Computed values

crystal  space group  case  method  remark  electron effective mass [electron masses]  lab value
C₁₀H₂₄P₂O₄  C2/m  at 2 GPa  DFT (LDA)  -  2.47  -
K₃Mg₂F₇  I4/mmm  -  DFT (r2SCAN)  -  0.61  -
CsBrF₂  R3̄m  using the CsClF₂ cell parameters  DFT (r2SCAN)  -  1.37  -
Na₂HgSiS₃Se  Cm  -  DFT (LDA)  -  0.21  -
Cs₂AgBr₇  I4/mmm  -  LAK  -  0.25  -
high quartz (SiO₂)  -  -  DFT (LDA)  -  0.53  SiO2 (amorphous): electron mass 0.5 m_e (film, tunnelling effective mass, thermally grown thin oxide, Fowler-Nordheim tunnelling)
AsNO  Cc  -  DFT (PBEsol)  -  0.52  -
LiCdSeH  R3̄m  using the LiZnSeH cell parameters  PBEsol+D3(BJ)  doubtful: it relaxed to a cell whose proportions differ from the given one's by over 8%  0.36  -
Sr₂Zr₃O₈  C2/m  -  hybrid DFT (HSE06)  -  1.22  -
InGaAl₃P₅  R3m  (0001) biaxial strain, ε = +3.6%  DFT (LDA)  -  0.14  -
Be4ZnTe5  I-4m2  -  DFT (r2SCAN)  -  0.38  -
Sr2GeS3  C2/c  on the lattice of Sr2SnS3  DFT (r2SCAN)  -  0.77  -
C₇H₁₀O₅  P2₁  at 1.5 GPa  GLLB-SC  -  4.59  -
Sr₃NiO₄  Pm3̄m  using the Sr₃PbO₄ cell parameters  DFT (r2SCAN)  doubtful  1.41  -
Mg₂TiS₄  P3̄m1  -  DFT (r2SCAN)  -  0.65  -
Zn₂Cd₂SSe₂Te  Amm2  -  vdW-DF-C09  -  0.07  -
wurtz-stannite AgCd₂GaS₄  -  -4.5% biaxial (001) strain at constant perpendicular cell length  TASK  -  0.22  -
C4H11NO2Se  Pmn21  -  r²SCAN+D3(BJ)  -  1.00  -
Kr  P6₃/mmc  at 8 GPa  DFT (LDA)  -  0.31  Kr (solid, Fm-3m) at ambient pressure: electron mass 0.5 m_e (from Wannier series of methyl iodide impurity, impurity absorption spectra)
TlRbLa₂O₄  P6̄m2  -  LDA (VWN)  doubtful  1.91  -
NaNbO₃  P4mm  strained +1.8% in shear between [001] and [110]  TASK  doubtful  0.50  -
C₁₄H₈S₂  P2₁/c  -  r²SCAN+D3(BJ)  doubtful: the cell isn't fully relaxed  1.84  -
Cs₂CoSeSF  Cm  under uniaxial strain of -1% in the [112̄0] direction  hybrid DFT (HSE06)  doubtful  0.75  -
LaAlCl₆  C2  -  r²SCAN+D3(BJ)  doubtful  5.55  -
C₂₆H₁₈N₄Ni  Cmc2₁  at 6 GPa  r²SCAN+rVV10  -  1.71  -
GaAlTe2  P-6m2  -  rev-vdW-DF2  -  0.43  -
Hf₂FePdP₂  P4̄m2  -  DFT (LDA)  -  0.34  -
LaZrSbO₆  P312  -  DFT (PBEsol)  -  0.56  -
ZnAl₂S₂TeSe  P1  using the ZnGa₂S₂TeSe cell parameters  PBEsol+D3(BJ)  -  0.22  -
Cs6TaNbSe8  P-43m  on the lattice of Cs6TaNbPo8  DFT (PBEsol)  -  0.93  -
beta-Si₃N₄  -  -  DFT (LDA)  -  0.49  Si3N4 (amorphous): electron mass 0.5 m_e (film, approximate value)
Zr₄Rh₄SbAs₃  P4̄3m  under uniaxial strain of -2.25% in the [001] direction  hybrid DFT (HSE06)  doubtful  0.32  -